Simulation summary

According to r2SCAN meta-GGA, elpasolite Cs2NaYCl6 has a bulk modulus of 22 GPa. At the GGA-PBEsol level, B2 NiGa (Pm-3m) shows a bulk modulus of 180 GPa.